Computed values

According to HSE, osmium at an interstitial site in Si (silicon) (charge 0, spin 1, about Td symmetry, nucleus: Si with 4 Si at 2.35 to 2.36 Å, 5.95 Å from the atom with the most spin, mean of 12 alike) has a net spin on the atom (in its Voronoi cell) of 0.007 electrons, a net s spin on the atom (in its PAW sphere) of 0.001 electrons and a net p spin on the atom (in its PAW sphere) of 0.002 electrons.
According to HSE, a substitutional yttrium impurity at the silicon site in β-silicon nitride (charge -2, spin 1/2, about Cs symmetry, nucleus: Y with 5 N at 2.11 to 2.75 Å, part of the defect and with the most spin) (remark: this charge is never the stable one) has a net spin on the atom (in its Voronoi cell) of 0.237 electrons, a net s spin on the atom (in its PAW sphere) of 0.007 electrons, a net p spin on the atom (in its PAW sphere) of 0.043 electrons, a net d spin on the atom (in its PAW sphere) of 0.208 electrons and a net f spin on the atom (in its PAW sphere) of 0.010 electrons.
According to r²SCAN on HSE06 geometries, the vacancy-oxygen pair (V_C–O_C) in 4H-silicon carbide (P6_3mc) (4H polytype, charge +1, spin 1/2, on the hexagonal site of C and the quasi-cubic site of C, about Cs symmetry, nucleus: Si with 4 C at 1.88 to 1.93 Å, 3.12 Å from the atom with the most spin, mean of 2 alike) has a net spin on the atom (in its Voronoi cell) of 0.005 electrons.
At the r²SCAN on HSE06 geometries level, the hydrogen-phosphorus pair (H_i–P_Si) in Si2N2O (disilicon dinitride oxide) (Cmc2_1) (charge -1, spin 1/2, about C1 symmetry, nucleus: Si with 1 O at 1.62 Å and 3 N at 1.72 to 1.73 Å, 2.74 Å from the atom with the most spin) (remark: this charge is never the stable one) shows a net spin on the atom (in its Voronoi cell) of 0.006 electrons.
At the r²SCAN on HSE06 geometries level, the hydrogen-silicon pair (H_i–Si_Al) in α-aluminum oxide (R-3c) (charge +1, spin 1/2, about C1 symmetry, nucleus: Si with 6 O at 1.76 to 1.88 Å, part of the defect, 3.61 Å from the atom with the most spin) (remark: this charge is never the stable one) shows a net spin on the atom (in its Voronoi cell) of 0.003 electrons.
According to HSE, the fluorine-carbon pair (F_i–C_O) in monoclinic hafnia (P2_1/c) (charge 0, spin 1/2, on the O site with 3 Hf at a mean 2.08 Å, about C1 symmetry, nucleus: Hf with 7 O at 2.09 to 2.27 Å and 1 C at 2.21 Å, 2.21 Å from the atom with the most spin) (remark: a lower, rearranged state exists) has a net spin on the atom (in its Voronoi cell) of -0.013 electrons, a net s spin on the atom (in its PAW sphere) of -0.001 electrons, a net p spin on the atom (in its PAW sphere) of -0.001 electrons and a net d spin on the atom (in its PAW sphere) of -0.013 electrons.
At the r²SCAN on HSE06 geometries level, a phosphorus–gallium divacancy (V_P–V_Ga) in GaP (gallium phosphide) (charge -3, spin 1/2, about Cs symmetry, nucleus: Ga with 4 P at 2.35 to 2.37 Å, 3.98 Å from the atom with the most spin) shows a net spin on the atom (in its Voronoi cell) of 0.024 electrons.
According to DD-PBE0 on HSE06 geometries, the lanthanum vacancy in hexagonal lanthana (P-3m1) (charge 0, spin 1/2, about C1 symmetry, nucleus: La with 7 O at 2.27 to 2.93 Å, 4.74 Å from the atom with the most spin) (remark: a lower, rearranged state exists; the state is in doubt) has a net spin on the atom (in its Voronoi cell) of 0.001 electrons.
At the r²SCAN on HSE06 geometries level, the silicon-nitrogen pair (Si_Ga–N_O) in InGaZnO4 (IGZO) (P2/m) (Ga and Zn ordered in rows, charge +1, spin 1/2, on the O site with 2 Ga and 2 Zn at a mean 2.03 Å, about C1 symmetry, nucleus: Si with 3 O at 1.64 to 1.69 Å and 1 N at 1.76 Å, part of the defect, 1.76 Å from the atom with the most spin) shows a net spin on the atom (in its Voronoi cell) of -0.007 electrons.
According to PBEsol on HSE06 geometries, a silicon self-interstitial in zinc blende Si0.5Ge0.5 (F-43m) (an ordered alloy, charge +1, spin 1/2, about C1 symmetry, nucleus: Ge with 3 Si at 2.37 to 2.44 Å and 1 Ge at 2.49 Å, 3.5 Å from the atom with the most spin) (remark: this charge is never the stable one; sensitive to the k-mesh) has a net spin on the atom (in its Voronoi cell) of 0.063 electrons.
According to r²SCAN on HSE06 geometries, As on Si's site next to C on Si's site in alpha-quartz SiO2 (P3221) (charge 0, spin 1/2, about C1 symmetry, nucleus: C with 4 O at 1.38 to 1.40 Å, part of the defect, 2.95 Å from the atom with the most spin) (remark: this charge is never the stable one) has a net spin on the atom (in its Voronoi cell) of -0.002 electrons.
At the r²SCAN on HSE06 geometries level, a gallium-on-arsenic antisite in GaAs (gallium arsenide) (charge +1, spin 3/2, about Td symmetry, nucleus: Ga with 4 As at 2.45 to 2.46 Å, 4.72 Å from the atom with the most spin, mean of 12 alike) (remark: the ground state is unsure) shows a net spin on the atom (in its Voronoi cell) of -0.002 electrons.